First-principles data

Ta₇S₁₂ [C2/m, #12]; r2SCAN+rVV10; depth of the highest occupied state below the vacuum level in an isolated layer 6.04 eV; vacuum level offset ΔE_vac between the two sides of an isolated layer 0.00 eV; computed bandgap difference ΔEg (isolated layer minus bulk crystal) 0.00 eV; total magnetic moment per area of an isolated single layer 1.8 μB per nm²; exfoliation energy per unit area 27.1 meV/Å²
GeSe [Cmcm, #63], orbitals: Ge Se; r2SCAN+D4; depth of the highest occupied state below the vacuum level in an isolated layer 4.78 eV; vacuum level offset ΔE_vac between the two sides of an isolated layer 0.00 eV; computed bandgap difference ΔEg (isolated layer minus bulk crystal) 0.00 eV; total magnetic moment per area of an isolated single layer 0 μB per nm²; exfoliation energy per unit area 15.3 meV/Å²